{"compound": "Rb₃Cl₂Br", "space_group": "No. 164", "method": "PET-OMat-S (machine-learned potential)", "elastic tensor component C44 [GPa]": 12.15, "ν (Hill average)": 0.300, "polycrystalline longitudinal elastic wave velocity vl [km s⁻¹]": 2.714, "polycrystalline shear wave velocity [km s⁻¹]": 1.452, "Debye temperature (elastic) [K]": 149.2}
{"compound": "MgCd₃", "space_group": "No. 221", "method": "GGA-PBEsol", "elastic tensor component C44 [GPa]": 9.65, "ν (Hill average)": 0.400, "polycrystalline longitudinal elastic wave velocity vl [km s⁻¹]": 3.177, "polycrystalline shear wave velocity [km s⁻¹]": 1.298, "Debye temperature (elastic) [K]": 159.7}